First-principles data

According to r²SCAN on r²SCAN+rVV10 geometries, one H2O molecule in amorphous TiSi2O6 (at one cell's bottleneck, in a ring of 3 Ti, 6 Si and 9 O atoms, centred 2.05 Å from the nearest atom of the undisturbed glass, closest contact H to O 1.85 Å) (remark: not checked against measurements; a learned potential made the glass; bonds of the glass change; a lower path may be missing) has an E_TS − E_gas for permeation (TS: highest point of the easiest path through the glass, gas: free-gas reference state) of 0.40 eV and a diffusion activation energy E_D (maximum along the most favourable pathway through the glass, measured from the most stable site) of 1.81 eV.

According to r²SCAN+rVV10, one N2 molecule in glassy MgAl2O4 (at the limiting aperture of a single model cell, centered 1.59 Å from the closest atom of the undeformed glass, with a nearest contact of 2.17 Å from diffusant N to network Mg) (remark: not checked against measurements; a learned potential made the glass; bonds of the glass change; what the saddle joins is unconfirmed; a lower path may be missing; the top is approximate, as no saddle converged) has an E_TS − E_gas for permeation (TS: highest point of the easiest path through the glass, gas: free-gas reference state) of 3.79 eV, a diffusion activation energy E_D (maximum along the most favourable pathway through the glass, measured from the most stable site) of 3.33 eV and a change in the permeation barrier due to zero-point motion of 0.06 eV.